DFT results

Crystal & Symmetry & Method & Remark & Bulk modulus B0 [GPa] \\
\hline
TaTi3Mo4 & Pmm2 & PET-OMAD-S (machine-learned potential) & doubtful: the cell is unstable against strain in DFT & 186 \\
ZrScInAl & I4/mmm & PET-MAD-S 1.6 (machine-learned potential) & - & 80 \\